{"compound": "monoclinic CuFeAsI", "space_group": "Cm", "method": "r2SCAN+rVV10", "density [g/cm³]": 5.91, "energy above competing phases [meV/atom]": 265, "cohesive energy [eV/atom]": 3.32}
{"compound": "Zn2NiO3", "space_group": "P-3m1", "method": "r2SCAN+U", "bulk modulus [GPa]": 199}